Calculated properties

Within r²SCAN, neutral phosphorus on the gallium site (site 2 of 4) in Al2Ga4P3As3 (space group P1, no. 1) (calculated in a cell of 36 atoms) is found to have a calculated widest DOS gap near the Fermi level EF of 0.436 eV and a calculated energy gap between occupied and unoccupied states of 0.421 eV. Within PBE+D3, neutral silver on the tellurium site in AgInSTe (space group R3m, no. 160) (calculated in a cell of 28 atoms) is found to have a density of states within about 0.4 eV of the Fermi energy of 0.314 states/eV per atom. The (10-10) facet of NiCdSn2 intermetallic (space group P-3m1, no. 164) (14.6 Å thick film) was studied in vdW-DF2, where its work function Φ equals 4.1 eV. In2Sc3N5 (space group Immm) was studied in optB88-vdW (remark: doubtful: it includes the strain energy of another functional's geometry), where its formation energy equals -1.3 eV atom⁻¹.